Simulation summary

Crystal & System & Method & Remark & Uptake-rate ratio, O-covered Ru over SiO2, as log10, at 150 °C & Uptake-rate ratio, O-covered Ru over SiO2, as log10, at 250 °C & Uptake-rate ratio, O-covered Ru over SiO2, as log10, at 350 °C \\
\hline
Ru(0001), with a quarter layer of O in hcp hollows (2×2) versus amorphous SiO2 with 4.1 OH per nm² & initial uptake of methoxo(methyl)bis(methylcyclopentadienyl)hafnium with no inhibitor, precursor at 10 Pa & transition-state theory on optB88-vdW//r²SCAN+rVV10 (no better than guessing on published processes) & r2SCAN+rVV10 missed its lab check on sticking probabilities; first steps on ideal surfaces, not a film's selectivity; one patch of a glass that a learned potential made; the reference surface relaxed to a lower form; the slab has a lower form; this approach missed its lab check on selectivity & 0.0 & 0.0 & 0.0 \\